Calculated properties

* monoclinic HfO₂ (P2₁/c), Sr at the Hf position (Sr_Hf), charge -2, atom: Hf with 7 O at 2.00 to 2.29 Å, 3.3 Å from the defect: HSE06 ΔSCF on r²SCAN geometries (remark: such values missed their lab check, which had only other elements; the frozen core may make Hf's shifts 10 to 20% too large) Hf 4f core-level binding energy shift from the defect-free crystal -0.63 eV